a-InGaZnO (In:Ga:Zn = 1:3:6), Zn atom (bonded to 4 O; 3.30 Å from the defect) at an O vacancy holding one H (charge -1; as H on metal; the missing O was bonded to 1 Ga and 3 Zn; nearest metals Ga at 1.8 Å, Zn at 1.9 Å, Zn at 2.2 Å, Zn at 2.6 Å and Zn at 3.3 Å); LAK on r²SCAN geometries (remark: such values missed their lab check; a learned potential made the glass; metals trap two of the electrons, and in HSE06 such forms are almost never as stable as charge +1); QCC C_Q for Zn-67 15.4 MHz